crystal & space group & system & functional & remark & result \\
\hline
4H-SiC & P63mc, hexagonal & Au at the Si position (AuSi), 4H phase, h site of the Si sublattice, -1 charge state, spin moment 2 μB, excluding scattering by free carriers, isotropic average & r2SCAN + T-matrix and Boltzmann transport & this method missed its lab check on dopants that give free carriers; the defect's scattering is probably a little low; leaves out scattering by the defect's spin or reorientation; the force constants are rough; sensitive to a small gap between the defect's levels & lattice thermal conductivity at 300 K for a defect concentration of 1 × 10¹⁷ cm⁻³ 419 W/m-K; κph (T = 300 K, n_def = 1 × 10¹⁸ cm⁻³) 372 W/m-K; lattice thermal conductivity at 300 K for a defect concentration of 1 × 10¹⁹ cm⁻³ 242 W/m-K; kph (300 K, defect conc. 1e20 cm⁻³) 87.5 W/m-K \\
wurtzite AlN & P63mc & Pd on Al's site, neutral, 3 unpaired electrons, 1e20 defects/cm³, averaged over directions & r2SCAN + T-matrix and Boltzmann transport & this method missed its lab check; leaves out scattering by the defect's spin or reorientation & kL (T = 300 K, boundary scattering length 20 nm) 29.1 W/m-K; kL (T = 300 K, boundary scattering length 100 nm) 60.3 W/m-K; kL (T = 300 K, boundary scattering length 1000 nm) 91.9 W/m-K \\